Computed values

crystal & system & method & remark & result \\
\hline
MoF4 adsorbed on Si-terminated Mo3Si(110) & - & r²SCAN+rVV10//rev-vdW-DF2 & the same calculation in rev-vdW-DF2 missed its lab check on binding energies; a bond is so stretched that an adsorbate may be little more than its pieces & harmonic Gibbs free energy of adsorption at 10 Pa and 200 °C -1.81 eV; harmonic Gibbs free energy of adsorption at 10 Pa and 300 °C -1.51 eV; harmonic Gibbs free energy of adsorption at 10 Pa and 400 °C -1.21 eV \\
SiCl₂I_ads → SiClI_ads + Cl_ads step on the Ru/Si-terminated surface of CsCl-type RuSi(110) & - & optB88-vdW//rev-vdW-DF2 & not checked against measurements & reaction energy relative to isolated adsorbed species, without coadsorbate interactions 0.69 eV \\
AlN in the flat-layer P6_3/mmc-type hexagonal structure (planarity imposed), with Ca on 4.17% and V on 2.08% of cation sites & fully relaxed, single Al₄₅Ca₂VN₄₈ SQS & GGA-PBEsol & not checked against measurements & energy relative to the wurtzite phase 164.0 meV per formula unit \\
solid Ta(C8H5F3NO)(OiPr)4 (C8H5F3NO has SMILES [O-]C(=Cc1ccccn1)C(F)(F)F) & molecular crystal, space group P21/c, 4 formula units per primitive cell, hypothetical packing copied from the Nb analogue & rev-vdW-DF2 & - & density ρ 1.672 g/cm^3; lattice parameter along the unique axis 18.983 Å \\